First-principles data

When a C atom (in C4H10Al; bonded to 2 H, C and Al; C-C 1.53 Å, C-Al 1.97 Å) of reacted AlEt3 (split into C4H10Al (on O) and C2H5 (on Ga)) on InGaZnO4 (amorphous, bare surface) (at a coverage of 0.86/nm²) is calculated with r²SCAN on r²SCAN+rVV10 geometries (remark: one small patch, and a learned potential made the glass; other products may be lower), the Bader charge of C (ground state) is -0.68 e, the Bader charge of C (with the core hole, counting its charge) is -1.31 e and the adsorbate's gain of Bader electrons with the core hole (which overstates the charge transfer) is 0.13.
When the reaction Cl* + Si2H6 → H* + SiH2(SiH3)Cl on Cl-terminated Si(100)-(2×1), one Cl per surface dimer atom (A = 1.18 nm², P = 10 Pa) is calculated with transition-state theory on optB88-vdW//r²SCAN+rVV10 (remark: r2SCAN+rVV10 missed its lab check on sticking probabilities; a lower, reacted state exists), the Arrhenius activation energy of the reaction from the adsorbed state (250 °C) is 1.46 eV, the log10 of the rate constant of the reaction from the adsorbed state in s⁻¹ (250 °C) is -3.0, the log10 of the reverse rate constant in s⁻¹ (250 °C) is 0.9 and the log10 of the reaction probability per collision (250 °C) is -15.6.
When an N atom (in a molecule with no bond to the surface; bonded to 2 C and Si) of intact adsorbed SiH2(NEt2)2 on am-SiO2 with a surface OH concentration of 4.1 per nm² (at a coverage of 0.69/nm²) is calculated with r²SCAN+rVV10 (remark: one small patch, and a learned potential made the glass; the surface is metastable, as it has a lower form), the shortest bond length N-C is 1.46 Å, the longest bond length N-C is 1.47 Å, the bond length N-Si is 1.70 Å and the height above the adsorbate-free surface's top heavy atom is 0.0 Å.
When the V_C–F complex in cubic TaC (tantalum carbide) (#225) (F coordination: 6 Ta + 12 C) is calculated with r²SCAN+rVV10 on rescaled r²SCAN geometries (remark: not checked against measurements), the binding energy of interstitial F to the vacancy (positive if they attract, without zero-point energy) is 4.87 eV and the binding energy of interstitial F to the vacancy (positive if they attract, with zero-point energy from r2SCAN) is 4.90 eV.
We ran DFT-r2SCAN on (V, N)-codoped Hf0.5Zr0.5O2 in the antipolar Pbca structure (6.25% cation and 3.12% anion substitution, respectively) (stress-free, Hf15Zr15V2O62N2 SQS supercell, one configuration) (remark: not checked against measurements) and found that its calculated band gap (counting any defect levels) is 2.51 eV.
When an O atom (bonded to O, and to Ir of the surface; one of 2 alike) of intact adsorbed O3 on bare Ir(111) surface (at a coverage of 0.98/nm²) is calculated with PBEsol ΔSCF on r²SCAN+rVV10 geometries (remark: at best metastable, as a reacted form is lower), the core-level O 1s binding energy (from the Fermi level, calibrated to one measured line) is 530.76 eV.
When a free-standing (-111) slab of monoclinic (P21/c) HfO2 with 5 cation layers (substitutional NH on O sites, 2 per side per 44 Å² cell) is calculated with r²SCAN on r²SCAN+rVV10 geometries (remark: not checked against measurements; sensitive to the arrangement of H), the magnitude of the difference between its faces' vacuum levels is 0.00 eV.
We ran RPBE at r²SCAN's lattice on nitrogen on the silicon site in β-silicon nitride (#176) (Cs geometry, charge q = +2) and found that its mean distance from N to 3 N neighbours (for the defect's N) is 1.367 Å.
When a shorted capacitor of wurtzite Al0.67Sc0.33N (0001) between N-ended ZrN(111) electrodes (8 cation planes thick, ordered alloy with zigzag chains of the rarer cation, rock-salt ZrN strained to fit the film, abrupt single-domain model, planes counted from the interface that the polarization points away from) is calculated with r²SCAN+rVV10 (remark: not checked against measurements; an electrode reconstructed), the mean cation Bader charge in cation plane 1 is 2.23 e, the mean cation Bader charge in cation plane 2 is 2.24 e, the mean cation Bader charge in cation plane 3 is 2.23 e, the mean cation Bader charge in cation plane 4 is 2.23 e, the mean cation Bader charge in cation plane 5 is 2.23 e and the mean cation Bader charge in cation plane 6 is 2.23 e.
We ran RPBE on B at the Σ3 (111)[1-10] symmetric tilt grain boundary in bcc W (one solute atom per 0.70 nm²) (remark: only its sign in r2SCAN was checked against measurements) and found that its Rice-Wang change in the work of separation per solute atom (negative if embrittling) (solute at its most stable site on either fracture surface) is 1.13 eV.
When gaseous AlMe2(iPr) (name: isopropyldimethylaluminium) is calculated with ωB97M-V without VV10//ωB97X-D3(BJ) (remark: not checked against measurements), the mean static electronic polarizability is 13.5 Å³.
When nitrogen substituting for oxygen in alpha-alumina (#167) (charge 0, spin 1/2, about C2 symmetry, nucleus: O with 4 Al at 1.85 to 1.97 Å, 2.86 Å from the atom with the most spin, mean of 2 alike) is calculated with DFT-HSE06, the principal ¹⁷O hyperfine value (smallest in size) is 0.39 MHz, the principal ¹⁷O hyperfine value (middle in size) is 0.43 MHz, the principal ¹⁷O hyperfine value (largest in size) is -2.37 MHz and the core-polarization part of the isotropic ¹⁷O hyperfine coupling is 0.47 MHz.